First-principles data

[HSE] Sc3SiN (100) surface (P4/mbm, #127), 12.1 Å slab: calculated band-gap energy = 0.0 eV
[HSE] Sc2CrC2 (scandium chromium carbide) (C2/m, #12), (001) surface plane, 16.5 Å slab: mean density of states in a window of roughly ±0.2 eV centred on E_F = 0.412 states/eV per atom
[GGA-PBEsol] orthorhombic-I HfO2 (Pbca), (010) surface, 10.0 Å film: surface energy = 1.9 J/m2
[BEEF-vdW] Sr2HgP2 (strontium mercury phosphide) (Cmc2_1, #36), Na at the Sr position (5-fold site), doped with 5% sodium: calculated largest spacing between adjacent energy levels near the Fermi level = 0.528 eV, calculated E_LUMO − E_HOMO = 0.000 eV
[r²SCAN+SOC] TiPt2 (Immm), (010) surface, 5.7 Å film: workfunction = 4.5 eV
[GAM] Zr7CN6 (C2/m, #12), neutral Zr vacancy (site 1 of 4), calculated in a cell of 42 atoms: mean density of states in a window of roughly ±0.4 eV centred on E_F = 0.277 states/eV per atom
[r²SCAN+SOC] AgAu2InSb2 (P-4m2), Li substituting for Ag, 1 in 4: mean density of states in a window of roughly ±0.4 eV centred on E_F = 0.316 states/eV per atom
[r²SCAN] ordered Ba0.75Ca0.25 (C2/m, #12), Hf at the Ca position, 1 of 8 replaced: unit-cell edge length a = 8.492 Å, cell length b = 8.492 Å, c-axis lattice parameter = 13.49 Å, mean dopant–neighbour distance over the 12 closest atoms = 4.098 Å, atomic volume change ΔΩ/Ω_0 = -4.496 %
[PBEsol+SOC] fcc zirconium (110) surface, 4.7 Å slab: mean density of states in a window of roughly ±0.2 eV centred on E_F = 1.567 states/eV per atom
[PBEsol+DMFT] caesium manganese bromide (10-10) surface (P6_3/mmc, #194), 6.5 Å slab (remark: not the ground state): largest long-lived d-shell local moment in the paramagnetic state = 4.870 μ_B, maximum short-time (τ = 0) d-shell moment = 4.882 μ_B
[r²SCAN+rVV10] Rb2MnSe2 (rubidium manganese selenide) (Ibam, #72), Cu at the Mn position, 1 of 6 replaced (remark: not the ground state): total spin moment per cell = 24 μ_B, largest atomic spin magnetic moment = 4.414 μ_B
[r²SCAN] intermetallic TaNb2W5 (I4/mmm, #139), neutral Nb vacancy, relative to the pure elements, supercell of 32 atoms: defect formation enthalpy ΔH_f = 5.2 eV